compound; space group; case; method; theoretical band gap [eV]
Sc3Al2N5; R-3m; -; r2SCAN0; 2.54
Zn2SiGeSe6; R3; uniaxially strained by +0.75% along [0001]; DD-r2SCANH; 1.07
EuMoCoP2; I-4m2; on the lattice of EuFeCoP2; DFT-PBEsol; 0.00
InCu2N; R-3m; -; HSE03; 0.00
Au2ScInSi2; P-6m2; -; DFT (LDA); 0.00
Zn2HgCdSe4; P3m1; -; DD-r2SCANH; 1.31
CdPt2B; P-3m1; -; HSE12s; 0.00
Ba2RuZnN; P4/mmm; -; DFT-HSE06; 0.00
SrCoAl6; P4/mmm; -; DFT (LDA); 0.00
MgAl2O4 spinel; Fd-3m; -; DFT-HSE06; 7.18
La2CaTiO6; R-3; -; rSCAN; 3.68
PbMnY; P63/mmc; -; rev-vdW-DF2; 0.00